Simulation summary

Q: What does DFT-HSE06 give for near-interfacial O_i defect in an a-Al2O3/a-InGaZnO4 stack (5.3 Å into the amorphous InGaZnO4 from interface 2, bonded to 1 Ga + 1 O + 1 Zn at charge +2, bonded to 1 Ga + 2 In at charge -2) (remark: one site in one model; this method missed its lab check)?
A: The Hubbard U of the defect level, U_eff, with q = 0 as the middle charge state is 0.80 eV.

Task: estimate the r2SCAN+rVV10 result for the reaction Mo(PhEt)2 → C16H19Mo* + H* (by C-H scission, on the surface's metal atoms; Mo(PhEt)2 = bis(ethylbenzene)molybdenum) at a full inhibitor layer of 3-hexyne (bound by hexyne → C6H9* + ½ H2; 2.8 per nm²), less one molecule per cell, on bare TiN(100) surface (1.78 nm² surface unit cell) (remark: an unconfirmed saddle).
Answer: C–H distance of the forming or breaking bond in the activated complex 1.57 Å, H–Ti distance of the forming or breaking bond in the activated complex 2.81 Å and C–Ti distance of the forming or breaking bond in the activated complex 2.34 Å

Task: estimate the r2SCAN-D4//ωB97X-D3(BJ) result for gaseous RuF6⁺ (quartet, cation of: ruthenium hexafluoride) (remark: the doublet is spin-contaminated, so the true gap may differ much; a ground state's spin is unsure; the ion may have a lower form).
Answer: electronic spin-state splitting E_doublet − E_quartet 0.00 eV

Q: What does RPBE on r2SCAN geometries give for Ru migration by the vacancy mechanism in RuTi in Pm-3m (self-diffusion) (remark: not checked against measurements; an upper bound; activation energies built on it missed their lab check)?
A: The migration energy for three-dimensional diffusion is 3.95 eV.

Q: What does PBEsol on r2SCAN geometries give for a Co-for-Al substitution in ruthenium aluminide in Pm-3m (chemical potentials bounded by the elemental phases or spontaneous vacancy formation, competing compounds not considered) (remark: not checked against measurements)?
A: The Co impurity formation energy in the Ru-rich limit, referenced to bulk Co is 0.77 eV and the Co impurity formation energy in the Al-rich limit, referenced to bulk Co is 2.02 eV.

Task: estimate the HSE06 on r2SCAN geometries result for chromium interstitial at the 90° Shockley partial in silicon in Fd-3m (Burgers vector 1/6⟨112⟩, line along ⟨110⟩, glide plane (111), core structure: glide set, with the single-period reconstruction, one defect per 15.4 Å of line) (remark: the same calculation in r2SCAN missed its lab check; the clean core has a lower form, which was corrected for).
Answer: defect–dislocation binding energy for q = +1, positive for attraction 0.47 eV

Q: What does DFT-PBEsol give for rutile TiO2 ((001) film strained 25% of the way to the lattice of MoO2, space group I212121, the ideal rutile cell's axes a ≤ b) (remark: the same calculation in PBEsol on the r2SCAN+rVV10 structure missed its lab check; its symmetry isn't settled)?
A: The electronic contribution to the permittivity along a is 6.91, the ε∞ along b is 6.91 and the ε∞ along c is 8.65.

Q: What does DFT-r2SCAN give for an O atom (bonded to 3 In and 1 Ga; 3.33 Å from the defect) at interstitial H (charge -1; as a hydroxyl; nearest metals In at 2.6 Å, Ga at 2.6 Å, In at 2.6 Å, Ga at 2.9 Å and Ga at 3.3 Å) in amorphous phase of In-Ga-Zn-O with 1:2:1 cation stoichiometry (remark: not checked against measurements; a learned potential made the glass; metals trap two of the electrons, and in HSE06 such forms are almost never as stable as charge +1; includes a lasting rearrangement of the glass; without the cell's charged background, about 0.2 eV higher per unit of positive charge; with the core hole its sign may differ)?
A: The initial-state contribution to the O 1s binding energy shift from the average over O atoms in the defect-free film is 0.23 eV and the defect-induced initial-state shift in the O 1s binding energy of the same atom is 0.09 eV.

Task: estimate the DFT-r2SCAN result for a Ga atom (bonded to 4 O at 1.83 to 1.92 Å) in amorphous phase of In-Ga-Zn-O with 2:1:2 cation stoichiometry (pristine structure from quench run 3) (remark: such values missed their lab check; a learned potential made the glass; the sign means little, as η is near 1).
Answer: ⁷¹Ga quadrupolar coupling constant C_Q 15.5 MHz and ηQ 0.97

Q: What does rev-vdW-DF2 give for *CH2C(CH2)NH2 → *CH2C(CH2)NH + *H over Cu(111) (remark: this method missed its lab check)?
A: The ETS − EIS, with the adsorbed reactant as initial state is 1.44 eV.

Q: What does r2SCAN on r2SCAN+rVV10 geometries give for a surface Co atom (bonded to 9 Co, and to B of the adsorbate; 0.1 Å above the adsorbate-free surface's top heavy atom; one of 2 alike) beside reacted B2H6 (split into B2H5 (on Co) and H (on Co)) on adsorbate-free Co(0001) (at a coverage of 1.19/nm²) (remark: other products may be lower)?
A: The ground-state Bader charge of Co is 0.12 e, the q_Bader(Co) with the core hole (hole charge included) is -0.01 e, the m_spin at the Co site (ground state) is 1.89 μB and the Co local magnetic moment (spin part, with core hole) is 0.54 μB.

Q: What does DFT-r2SCAN give for the (10-13) twin boundary of TaN with the WC structure?
A: The smallest distance between two N atoms is 2.48 Å, the shortest N–Ta interatomic distance is 2.09 Å and the smallest distance between two Ta atoms is 2.80 Å.

Q: What does r2SCAN-D4//PBE0-D3(BJ) give for the gas-phase reaction Pt(acac)2 + HF → PtF(acac) + Hacac (acac: acetylacetonato) (remark: not checked against measurements; the saddle lies below the separated products; a lower saddle may have been missed; the barrier from the reactants' complex may be much higher)?
A: The enthalpy of activation at 298 K (one step, relative to separated reactants) is 95.8 kJ mol⁻¹.

Task: estimate the DFT (LDA) result for a 3-layer stack of MoSi2N4 in AbBcBbA BcCaCcB CaAbAaC stacking (stacking written from the bottom layer up, anion sites capitalized) (remark: not checked against measurements; the LDA lacks long-range dispersion).
Answer: interlayer adhesion energy per interface 9.09 meV/Å²

Task: estimate the ωB97M-V without VV10//ωB97X-D3(BJ) result for gaseous SiFBr2I (name: dibromofluoroiodosilane).
Answer: electric dipole moment 0.83 D

Task: estimate the transition-state theory on rev-vdW-DF2//r2SCAN+rVV10 result for the reaction O-H* + Hf(NEtMe)4 → O-Hf(NEtMe)3* + HNEtMe (Hf(NEtMe)4 = tetrakis(ethylmethylamido)hafnium) at a full inhibitor layer of (dimethylamino)trimethylsilane (bound by SiMe3(NMe2) + H* → SiC3H9* + C2H7N; 2.5 per nm²) on amorphous HfO2 with 6.7 OH per nm² (1.19 nm² cell, gas at 10 Pa) (remark: not checked against measurements; a surface atom is drawn up, over an unknown barrier; from a constrained structure, not a true saddle; one patch of a glass that a learned potential made; other bonds change too; the top may be a constrained point on the way into the layer; with estimated vibrations).
Answer: log10(net TOF / s⁻¹) at 150 °C, without competing reactions -16.7, log10(net TOF / s⁻¹) at 250 °C, without competing reactions -14.9 and log10(net TOF / s⁻¹) at 350 °C, without competing reactions -13.7

Task: estimate the r2SCAN+rVV10 result for a surface Si atom (bonded to 4 Ni and Si, and to N of the adsorbate; level with the adsorbate-free surface's top heavy atom) beside reacted trisilylamine (split into H7NSi3 (on Ni and Si), H (on Si) and H (on Ni)) on NiSi(010) (clean surface, Pnma indexing, b = shortest axis) (at a coverage of 0.89/nm²) (remark: the thin slab distorts; the surface is metastable, as it has a lower form; other products may be lower).
Answer: minimum Si–Ni bond length 2.26 Å, distance from Si to its farthest bonded Ni neighbor 2.38 Å, r(Si-Si) 2.49 Å and interatomic distance of the Si-N bond (substrate to adsorbate) 1.88 Å

Task: estimate the scalar-relativistic r2SCAN result for the isolated neutral Na–Ca diatomic system (lowest electronic state found, unrestricted calculation) (remark: spin-contaminated, so the true ground state's may differ).
Answer: excess of α over β electrons at an interatomic distance of 0.45 Å 1

Q: What does DFT-HSE06 give for a Ta-for-Si substitution in zinc-blende Ge0.5Si0.5?
A: The 0–0 transition energy for electron capture starting from charge state +1 is 0.68 eV, the reorganization energy for electron capture by the q = +1 defect is 0.09 eV, the ⟨ħω⟩ (e⁻ capture, initial q = +1) is 25 meV, the lower bound on the Huang–Rhys factor S for electron capture in charge state +1 is 3.7, the configuration-coordinate crossing-point barrier for electron capture by the +1 charge state is 0.92 eV and the PL peak position for radiative electron capture by the +1 charge state is 0.58 eV.

Task: estimate the HSE06 ΔSCF on r2SCAN+rVV10 geometries result for a surface N atom (bonded to H and 2 Si; donating an H bond to O; 2.5 Å below the adsorbate-free surface's top heavy atom) beside reacted H2O (split into OH (on Si) and H (on N)) on amorphous Si3N4 with 4.3 F and 4.3 NH per nm² (coverage 0.86 per nm²) (remark: its lab check passed, but had no case like this; one small patch, and a learned potential made the glass; the surface is metastable, as it has a lower form; other products may be lower).
Answer: nitrogen 1s ionisation energy referred to the adsorbate-free surface's vacuum level after calibration against a single measured line 402.96 eV and N 1s relative binding energy (substrate line set to zero) 0.06 eV

Q: What does PBE0-D3(BJ)//ωB97X-D3(BJ) give for the gas-phase dissociation InH(NEt2) → In(NEt2) + H (remark: not checked against measurements)?
A: The BDE at 0 K is 1.02 eV.

Q: What does ωB97M(2)//PBE0-D3(BJ) give for the gas-phase reaction SiH3CH2CHCH2 → CH3CHCH2 + SiH2 (remark: the same calculation in ωB97M-V missed its lab check on main-group barriers)?
A: The activation enthalpy at 298 K (one step) is 290.4 kJ mol⁻¹.

Task: estimate the rev-vdW-DF2 result for a stack of MoSe2, WSe2 and WSe2 (bottom to top) in AbA BcB CaC stacking (sites lettered from the bottom, anions in capitals, strained to a common lattice) (remark: not checked against measurements).
Answer: Ev vs. top-surface vacuum level -5.193 eV and CBM energy referenced to the top-surface vacuum level -4.151 eV

Task: estimate the ωB97X-D3(BJ) result for gaseous CClI3⁺ (doublet, rearranged, cation of: chlorotriiodomethane).
Answer: zero point energy (ZPE) 0.195 eV, smallest harmonic wavenumber 93 1/cm and maximum harmonic wavenumber ν̃_max 845 1/cm